{"formula": "tetragonal Ti₅IrGa₂ intermetallic", "sg": "I4/mmm", "xc": "HSE06 hybrid DFT", "electronic DOS in a window of about ±0.4 eV centered on the Fermi energy [states/eV per atom]": 0.512}
{"formula": "trigonal Ag₅Bi₂O₆ (silver bismuth oxide)", "sg": "P3̄1m", "case": "manganese-for-silver substitution (3-fold site), 1 in 15", "xc": "r2SCAN meta-GGA", "electronic DOS in a window of about ±0.4 eV centered on the Fermi energy [states/eV per atom]": 0.063, "spin polarisation near the Fermi level [%]": -0.60, "total spin magnetic moment of the cell [μ_B]": 3}
{"formula": "tetragonal Mg₃HfNi₄ intermetallic", "sg": "P4/mmm", "case": "neutral magnesium vacancy (next to 1 Hf, 5 Mg and 8 Ni), 32-atom cell", "xc": "HSE12s", "electronic DOS in a window of about ±0.4 eV centered on the Fermi energy [states/eV per atom]": 0.461}
{"formula": "orthorhombic HfTa₂C₂ (hafnium tantalum carbide)", "sg": "Immm", "case": "neutral tantalum vacancy, 35-atom cell", "xc": "HSE03", "electronic DOS in a window of about ±0.4 eV centered on the Fermi energy [states/eV per atom]": 0.293}
{"formula": "orthorhombic pentatantalum trisilicide (Ta₅Si₃)", "sg": "Fmmm", "case": "copper-for-silicon substitution (10-fold site), 1 in 12", "xc": "HSE03", "electronic DOS in a window of about ±0.4 eV centered on the Fermi energy [states/eV per atom]": 0.245}
{"formula": "tetragonal BaLa₅S₈ (barium lanthanum sulfide)", "sg": "I4̄", "case": "neutral lanthanum vacancy (site 1 of 2), 28-atom cell", "xc": "MS1", "remark": "doubtful: the cell, or its vacuum, may be too small for this result", "electronic DOS in a window of about ±0.4 eV centered on the Fermi energy [states/eV per atom]": 0.510}
{"formula": "hexagonal Ti₆Al₂P (titanium aluminum phosphide)", "sg": "P6̄2m", "xc": "optB86b-vdW", "electronic DOS in a window of about ±0.4 eV centered on the Fermi energy [states/eV per atom]": 0.978}
{"formula": "cubic Ba₂CoTaO₆ (barium cobalt tantalum oxide)", "sg": "Fm3̄m", "case": "tungsten-for-tantalum substitution, 1 in 4", "xc": "AM05", "electronic DOS in a window of about ±0.4 eV centered on the Fermi energy [states/eV per atom]": 0.424, "spin polarisation near the Fermi level [%]": -59.16, "total spin magnetic moment of the cell [μ_B]": 14.2, "largest atomic spin magnetic moment [μ_B]": 2.750}
{"formula": "trigonal TiCoSi (titanium cobalt silicide)", "sg": "P31m", "xc": "HSE06 hybrid DFT", "electronic DOS in a window of about ±0.4 eV centered on the Fermi energy [states/eV per atom]": 0.333}
{"formula": "monoclinic TiRh₂Co intermetallic", "sg": "C2/m", "xc": "BLYP", "electronic DOS in a window of about ±0.4 eV centered on the Fermi energy [states/eV per atom]": 1.097, "largest atomic spin magnetic moment [μ_B]": 0.001}
{"formula": "orthorhombic Ta₂Ru₅As (tantalum ruthenium arsenide)", "sg": "Pbam", "case": "niobium-for-tantalum substitution, 1 in 8", "xc": "DFT (PBEsol)", "electronic DOS in a window of about ±0.4 eV centered on the Fermi energy [states/eV per atom]": 0.499}
{"formula": "monoclinic Sr₅PtAg₂ intermetallic", "sg": "C2/c", "xc": "r2SCAN+SOC", "electronic DOS in a window of about ±0.4 eV centered on the Fermi energy [states/eV per atom]": 0.573}